ordered Hf0.5Zr0.5 [P-6m2, hexagonal]; PBEsol; density ρ: 10.17 g/cm3; average nearest-neighbor distance: 3.121 Å; a-axis length: 3.171 Å; c lattice constant: 5.055 Å; closest interatomic contact involving zirconium: 3.121 Å
Pb2Si3Ge5 [I-4m2]; PBEsol; density ρ: 5.757 g/cm3; average nearest-neighbor distance: 2.484 Å; a-axis length: 4.099 Å; c lattice constant: 29.59 Å; mean Pb-site bond distance (CN = 4): 2.671 Å
CdSn3O4 [P4mm, tetragonal]; rev-vdW-DF2; density ρ: 6.130 g/cm3; average nearest-neighbor distance: 2.230 Å; a-axis length: 3.920 Å; c lattice constant: 9.389 Å; mean Cd-site bond distance (CN = 4): 2.206 Å
HfNbCN [R3m, rhombohedral]; PBEsol; density ρ: 10.94 g/cm3; average nearest-neighbor distance: 2.228 Å; a-axis length: 3.167 Å